When the (112̄0) facet of ordered Cs₀.₅Rb₀.₅H in R3̄m, #166 (10.7 Å thick film) is calculated with PBE+D4 (remark: doubtful: it includes the strain energy of another functional's geometry), the surface energy is 0.31 J/m². When the (100) facet of B27 titanium monosilicide (6.4 Å thick film) is calculated with PBEsol (remark: doubtful: it includes the strain energy of another functional's geometry), the surface energy is 2.74 J/m². We ran LDA on the (100) facet of RuSeTe in Pmn2₁, #31 (3.9 Å thick film) (remark: doubtful: it includes the strain energy of another functional's geometry) and found that its surface energy is 1.19 J/m². We ran PBE on the (110) facet of Heusler Ru₂FeSi (4.2 Å thick film) and found that its surface energy is 2.23 J/m². We ran EAM (force field) on the (111) facet of face-centered cubic palladium (11.2 Å thick film) and found that its surface energy is 1.22 J/m². Experiment gives Pd (fcc, Fm-3m) a mean surface energy of 2.1 J/m². We ran PET-OMAD-S (machine-learned potential) on the (112̄0) facet of CdZn₂Se₃ in P3m1, #156 (6.2 Å thick film) and found that its surface energy is 0.37 J/m². When the (001) facet of alpha-trititanium pentaoxide (9.7 Å thick film) is calculated with PBE (remark: doubtful: it includes the strain energy of another functional's geometry), the surface energy is 0.94 J/m². When the (010) facet of TiMoSi₂ in P2₁/m, #11 (8.0 Å thick film) is calculated with PBEsol, the surface energy is 2.34 J/m². We ran PBE on the (101̄0) facet of Pb₃STe₂ in P3̄m1, #164 (15.6 Å thick film) and found that its surface energy is 0.31 J/m². When the (112̄0) facet of MnSiSb₂ in P3m1, #156 (6.0 Å thick film) is calculated with LDA (remark: doubtful: it includes the strain energy of another functional's geometry), the surface energy is 0.50 J/m². When the (110) facet of zinc blende indium monoantimonide in F4̄3m, #216 (11.5 Å thick film) is calculated with PBEsol, the surface energy is 0.45 J/m². We ran PBE on the (112̄0) facet of iron monoantimonide in P6₃/mmc, #194 (8.0 Å thick film) and found that its surface energy is 1.16 J/m². We ran LDA on the (112̄0) facet of ordered SnSi₁.₅Ge₀.₅C₂ in P3m1, #156 (5.2 Å thick film) (remark: doubtful: it includes the strain energy of another functional's geometry) and found that its surface energy is 1.47 J/m². We ran MACE-MPA-0 (machine-learned potential) on the (10-10) surface of NbMn in R-3m (5.2 Å film) and found that its surface energy is 1.34 J/m². We ran PBEsol on the (100) surface of Mg4ZnO5 in C2/m (4.3 Å film) and found that its surface energy is 3.02 J/m². We ran vdW-DF-cx on the (100) surface of Mo2Re in Fmmm (4.7 Å film) and found that its surface energy is 4.05 J/m².